GaSiO3 (P-31m, trigonal) | PBEsol | shear modulus: 74 GPa | Young's modulus: 190 GPa
Ta4MoC4 (I4/m, tetragonal) | PBEsol | shear modulus: 199 GPa | Young's modulus: 490 GPa
indium monoantimonide-IV (Cmcm, orthorhombic) | r2SCAN+rVV10 | shear modulus: 21 GPa | Young's modulus: 55 GPa [observed: InSb (F-43m): shear modulus 23 GPa (isotropic average); InSb (zincblende, F-43m): Young's modulus 61.9 GPa (isotropic polycrystal average)]
PbGa2O5 (Cmcm, orthorhombic) | r²SCAN | shear modulus: 52 GPa | Young's modulus: 139 GPa
Zr5Si2Te2 (Cmce, orthorhombic) | r²SCAN | shear modulus: 63 GPa | Young's modulus: 159 GPa
Ti2NbGa (Cmcm) | r²SCAN | shear modulus: 64 GPa | Young's modulus: 167 GPa
CaGe2B2O8 (Pnma, orthorhombic) | r²SCAN | shear modulus: 53 GPa | Young's modulus: 135 GPa
AlZr4N3 (P63/mmc, hexagonal) | r²SCAN | shear modulus: 123 GPa | Young's modulus: 303 GPa